Computed values

r2SCAN meta-GGA predicts that an O atom (of a hydroxyl; neighbours Ga at 1.91 Å (which has 4 O), In at 2.08 Å (5 O); H at 0.989 Å; 0.99 Å from the defect) at interstitial H (charge +1; as a hydroxyl; nearest metals Ga at 2.4 Å, Ga at 2.5 Å, In at 2.7 Å, Ga at 2.8 Å and In at 3.5 Å) in underdense amorphous InGaZnO4 of density 5.53 g/cm³ (remark: such values missed their lab check; a learned potential made the glass) has a ¹⁷O quadrupolar coupling constant C_Q of 6.46 MHz and an asymmetry ηQ of the quadrupole coupling tensor of 0.62.